Calculated properties

When a (10-10) thin film of BiSrK (ca. 10 Å thick, outermost bismuth exchanged for antimony) is calculated with DFT (r2SCAN), the workfunction is 3.47 eV.
When GaInAsSb(110) surface (space group P4mm) (8.1 Å thick film) is calculated with DFT (LDA), the workfunction is 4.28 eV.
When the (0001) surface of Ti6Sn2O (space group P-3m1) (4.7 Å film) is calculated with DFT-PBEsol, the workfunction is 4.40 eV.
We ran DFT (r2SCAN) on InRuSc(10-10) surface (space group P-62m) (17.5 Å thick film) and found that its workfunction is 4.22 eV.
We ran BEEF-vdW on Cu<sub>4</sub>Ni<sub>3</sub>(100) surface (space group C2/m) (8.2 Å thick film) and found that its workfunction is 4.85 eV.
When a (001) thin film of Ni<sub>2</sub>Mo (t<sub>film</sub> ≈ 8 Å, surface ∥ parent {0001}_hex, Pt replacing the outermost Ni) is calculated with DFT (LDA), the workfunction is 5.52 eV.
When the (001) surface of Ni3Si4 (space group C2/m) (17.9 Å film) is calculated with DFT-PBEsol, the workfunction is 4.50 eV.
When the (11-20) surface of LaYNi4Sn2 (space group P-6m2) (10.9 Å film) is calculated with hybrid DFT (HSE06), the workfunction is 3.84 eV.
We ran DFT (r2SCAN) on a (100) thin film of Ga<sub>2</sub>Mo<sub>2</sub>Hf (with a thickness of about 10 Å, orientation given in the ordered crystal's own axes) and found that its workfunction is 4.32 eV.
We ran hybrid DFT (HSE06) on the (101) surface of SrCoZnP (space group P4/nmm) (3.5 Å film) (remark: doubtful) and found that its workfunction is 3.97 eV.
When a (100) thin film of Ga<sub>3</sub>PtBa (ca. 11 Å thick, outermost gallium exchanged for aluminum) is calculated with DFT (r2SCAN), the workfunction is 3.56 eV.
We ran DFT-PBEsol on arsenopyrite-type FeAsTe(110) surface (8.2 Å thick film) (remark: doubtful) and found that its workfunction is 4.53 eV.